First-principles data

CoSi in P213, #198, Co randomly substituted for Si, 12.0 per 100 lattice sites, i.e. 24% of the Si sublattice, ferromagnetic initialization by DFT (PBEsol) => typical distance from Si to the nearest Si 2.69 Å, typical distance from Si to the nearest Co 2.27 Å, typical distance from Co to the nearest Co 2.39 Å
dissociative ionization of gaseous SnF2(OH)2 into SnF(OH)2 + F⁺ + 2 e⁻ by electron impact by PBE0-D3(BJ)//ωB97X-D3(BJ) (remark: not checked against measurements) => thermochemical threshold energy at 0 K 21.97 eV
anatase (TiO2), C_{i} defect by r²SCAN with HSE06 band edges (remark: a lower state may be missing; a charge may not be stable; a further charge may be stable) => highest stable charge 4 e, lowest stable charge 0.00 e
gas-phase reaction MoCpEt(CO)3 + H2 → MoCpH(CO)3 + C2H6 by transition-state theory on ωB97M(2)//PBE0-D3(BJ) (remark: not checked against measurements; oxidative addition wasn't searched) => log10 of the rate per molecule in s⁻¹ under 100 Pa of the co-reactant (200 °C) -17.6, log10 of the rate per molecule in s⁻¹ under 100 Pa of the co-reactant (300 °C) -13.8, log10 of the rate per molecule in s⁻¹ under 100 Pa of the co-reactant (400 °C) -11.0